Silver replacing copper (AgCu) in CuAl₇ (Fm3̄m, #225) (12.5% Ag-doped) was studied in r²SCAN (remark: doubtful: the k-mesh, or the interpolation on it, may be too coarse), where its mean density of states in a window of roughly ±0.4 eV centred on EF equals 0.343 states/eV per atom.
Within SG4, ruthenium replacing molybdenum (RuMo) in molybdenum mononitride (MoN) (P3m1, #156) (sublattice concentration 1/18) is found to have a mean density of states in a window of roughly ±0.4 eV centred on EF of 0.508 states/eV per atom.
Manganese replacing titanium (MnTi) in TiNbGe (P4/nmm, #129) (sublattice concentration 1/8) was studied in r²SCAN, where its mean density of states in a window of roughly ±0.4 eV centred on EF equals 0.632 states/eV per atom.
Hafnium replacing ytterbium (HfYb) in YbAu₂ (I4/mmm, #139) (sublattice concentration 1/9) was studied in r²SCAN (remark: doubtful), where its mean density of states in a window of roughly ±0.4 eV centred on EF equals 4.522 states/eV per atom.
Within r2SCAN+D4, AgCu₁₅Al₄ (P4/mmm, #123) is found to have a mean density of states in a window of roughly ±0.4 eV centred on EF of 0.298 states/eV per atom.
Within vdW-DF-cx, Co₂Zn₂SnSi (Amm2, #38) is found to have a mean density of states in a window of roughly ±0.4 eV centred on EF of 0.602 states/eV per atom.
A neutral antimony antisite on the nickel site (SbNi) (site 1 of 2) in Ni₆InSb (P6̄m2, #187) (24-atom supercell) was studied in rMS-RPBEl, where its mean density of states in a window of roughly ±0.4 eV centred on EF equals 0.741 states/eV per atom.
Within HSE06, tin replacing niobium (SnNb) (next to 9 Nb and 5 Ta) in Ta₂Nb₅ (C2/m, #12) (sublattice concentration 1/20) is found to have a mean density of states in a window of roughly ±0.4 eV centred on EF of 0.945 states/eV per atom.
Within LDA, tantalum replacing vanadium (Ta_V) (site 3 of 5) in V₁₁Ru (C2/m, #12) (sublattice concentration 1/22) is found to have a mean density of states in a window of roughly ±0.4 eV centred on EF of 1.313 states/eV per atom.
A neutral Sc interstitial in Mg2Sc6N (Fm-3m) (36-atom cell) was studied in LDA, where its mean density of states in a window of roughly ±0.4 eV centred on EF equals 1.156 states/eV per atom.
Within BEEF-vdW, a neutral Pd vacancy in Sc4CoPd2Zn (R-3m) (32-atom cell) is found to have a mean density of states in a window of roughly ±0.4 eV centred on EF of 0.731 states/eV per atom.
Within r²SCAN, CrIrGa2 (Fm-3m) is found to have a mean density of states in a window of roughly ±0.4 eV centred on EF of 0.371 states/eV per atom, a spin polarisation near the Fermi level of 56.64 % and a largest on-site spin moment of 3.379 μB.
A neutral Sn-on-Cu antisite (next to 1 Au, 2 Cu and 5 Sn) in AuCu6Sn5 (Pm) (24-atom cell) was studied in optB88-vdW, where its mean density of states in a window of roughly ±0.4 eV centred on EF equals 0.343 states/eV per atom.
Within BEEF-vdW, the neutral antimony self-interstitial (Sbᵢ) in In₅GaAs₂Sb₄ (Pm, #6) (24-atom supercell) is found to have a mean density of states in a window of roughly ±0.4 eV centred on EF of 0.446 states/eV per atom.
Within PBEsol, Zr2Ta2WC5 (Cm) is found to have a mean density of states in a window of roughly ±0.4 eV centred on EF of 0.299 states/eV per atom.
Within r²SCAN, a neutral Al vacancy in Ca2PtAl3 (P63/mmc) (36-atom cell) is found to have a mean density of states in a window of roughly ±0.4 eV centred on EF of 0.364 states/eV per atom.
Sr₂Pd₄PSb₃ (P4̄m2, #115) was studied in r2SCAN+SOC, where its mean density of states in a window of roughly ±0.4 eV centred on EF equals 0.464 states/eV per atom.
Zinc replacing indium (ZnIn) (next to 4 In, 4 Mg and 4 Y) in Mg₂YIn₃ (C2/m, #12) (sublattice concentration 1/18) was studied in HISS, where its mean density of states in a window of roughly ±0.4 eV centred on EF equals 0.326 states/eV per atom.
Hafnium replacing vanadium (Hf_V) in Ta₂VRu₅ (Pbam, #55) (sublattice concentration 1/4) was studied in r²SCAN, where its mean density of states in a window of roughly ±0.4 eV centred on EF equals 0.519 states/eV per atom.
A neutral copper antisite on the calcium site (CuCa) in Ca₂Cu₂PAs (P6̄m2, #187) (24-atom supercell) was studied in r²SCAN, where its mean density of states in a window of roughly ±0.4 eV centred on EF equals 0.122 states/eV per atom.
Within PBEsol, a neutral palladium antisite on the tantalum site (PdTa) in Ta₂PdC (R3̄m, #166) (28-atom supercell) is found to have a mean density of states in a window of roughly ±0.4 eV centred on EF of 0.528 states/eV per atom.
Silicon replacing platinum (SiPt) in damiaoite (PtIn₂) (6.25% Si-doped) was studied in PBEsol (remark: doubtful), where its mean density of states in a window of roughly ±0.4 eV centred on EF equals 0.353 states/eV per atom.
Ge substituting for Ga in LaAuGa2 (R-3m) (1 in 16) was studied in vdW-DF-cx, where its mean density of states in a window of roughly ±0.4 eV centred on EF equals 0.465 states/eV per atom.
A neutral interstitial carbon atom (Cᵢ) in SrZn (Pnma, #62) (32-atom supercell) was studied in LDA, where its mean density of states in a window of roughly ±0.4 eV centred on EF equals 0.786 states/eV per atom.
Within vdW-DF3-opt1, Ge substituting for As (site 2 of 2) in Nb4AsP3 (Cm) (1 in 4) is found to have a mean density of states in a window of roughly ±0.4 eV centred on EF of 0.397 states/eV per atom.
A neutral tantalum vacancy (VTa) in Ti₆TaSiC₄ (P6̄m2, #187) (48-atom supercell) was studied in r²SCAN, where its mean density of states in a window of roughly ±0.4 eV centred on EF equals 0.383 states/eV per atom.
Within LDA, Y₈InSn₅ (I4̄, #82) is found to have a mean density of states in a window of roughly ±0.4 eV centred on EF of 0.618 states/eV per atom.
Ti substituting for Hf in HfCu4Zn (F-43m) (1 in 4) was studied in PBEsol, where its mean density of states in a window of roughly ±0.4 eV centred on EF equals 0.360 states/eV per atom.
TaSeS (Cm, #8) was studied in HSE06+D3(BJ), where its mean density of states in a window of roughly ±0.4 eV centred on EF equals 0.363 states/eV per atom and its ΔE_mix vs. R3̄m TaS₂ and R3̄m TaSe₂ equals 0.506 meV per atom.
Within PBEsol, La₂Pt₄GaAl₃ (P4̄m2, #115) is found to have a mean density of states in a window of roughly ±0.4 eV centred on EF of 0.698 states/eV per atom.
Within v2-sregTM, rhodium replacing cobalt (RhCo) in cobalt distannide (CoSn₂) (I4/mcm, #140) (sublattice concentration 1/8) is found to have a mean density of states in a window of roughly ±0.4 eV centred on EF of 0.505 states/eV per atom.
Within LDA, W substituting for Pd in Pd (Fm-3m) (1 in 27) is found to have a mean density of states in a window of roughly ±0.4 eV centred on EF of 1.419 states/eV per atom.